At the hybrid DFT (HSE06) level, Ca2(CN2)F2 [P-3m1] shows a calculated least direct gap of 5.44 eV.
At the hybrid DFT (HSE06) level, ordered Hg0.4Cd0.4Zn0.2Se [I-4m2] shows a calculated least direct gap of 0.78 eV and a calculated band gap with spin-orbit coupling of 0.66 eV.
According to hybrid DFT (HSE06), the strontium samarium cobalt oxide SrSmCoO4 [I4mm] (remark: 4f levels left out) has a calculated least direct gap of 3.08 eV.
According to HSE06+D3, CdIn4Sb4S [R3m] has a calculated least direct gap of 0.42 eV, a calculated band gap with spin-orbit coupling of 0.16 eV, a density of 5.70 g/cm³ and an energy above competing phases of 39 meV/atom.
According to hybrid DFT (HSE06), MgSb2O4 [P42/mbc] has a calculated least direct gap of 3.48 eV, a calculated band gap with spin-orbit coupling of 3.46 eV, a density of 5.08 g/cm³ and an energy above competing phases of -46 meV/atom. In experiments on it, the density is 5.09 g/cm³.
At the hybrid DFT (HSE06) level, AgCuZnSiTe4 [I-4] shows a calculated least direct gap of 1.60 eV.
At the hybrid DFT (HSE06) level, the mercury zinc selenide HgZn2Se3 [Cc] shows a calculated least direct gap of 1.39 eV.
According to r²SCANh, the strontium manganese phosphide SrMn2P2 [I4/mmm] has a calculated least direct gap of 1.46 eV, a density of 4.22 g/cm³ and an energy above competing phases of 23 meV/atom.